BiBr6Rh (space group C2), isolated sheet, 3 ML
functional: TM
mean electron mass: 4.30 electron masses

As3Be2PSi2 (space group C2)
functional: r²SCAN
mean electron mass: 0.39 electron masses

S4SeTeW3 (space group Cm)
functional: GFN1-xTB (tight binding)
remark: doubtful: it relaxed to a cell whose proportions differ from the given one's by over 8%
mean electron mass: 0.57 electron masses

AsBaO8PSe (space group Cm)
functional: SG4
mean electron mass: 0.87 electron masses

Li2Ba2ThS5 (space group C2/m)
functional: GGA-PBEsol
mean electron mass: 0.54 electron masses

Al2AsGa4P5 (space group P1)
functional: r²SCAN
remark: doubtful
mean electron mass: 0.33 electron masses

MnNiO7V2 (space group C2)
functional: r2SCAN+rVV10
remark: not the ground state
mean electron mass: 2.46 electron masses

Mo2SeTe3 (space group P2/m), sheet, 2 layers
functional: rVV10
remark: doubtful
mean electron mass: 0.68 electron masses